Calculated properties

rock-salt AgCl (Fm-3m), (001) surface, 11.1 Å film; MACE-MPA-0 (machine-learned potential); γ_surf 0.1 J m-2